First-principles data

r2SCAN meta-GGA predicts that a free-standing 4.01 nm thick (110) film of RuAl in Pm-3m (19 atomic layers, 300 K, current along [001], by projection on atomic spheres) (remark: a slightly lower magnetic state may exist) has a G<sub>surf</sub>/G<sub>total</sub> (ballistic, surface states having over 75% of their weight within 5 Å of the surface) of 1 %. r2SCAN meta-GGA predicts that an unsupported (010) film with a thickness of 3.96 nm, made of zirconium disilicide in #63 (26-atomic-layer slab, Si-terminated on both sides, unrelaxed spacing of 2.14 Å to the subsurface Zr layer, T = 300 K, transport along [001], projected onto atomic spheres) has a G<sub>surf</sub>/G<sub>total</sub> (ballistic, surface states having over 75% of their weight within 5 Å of the surface) of 32 %.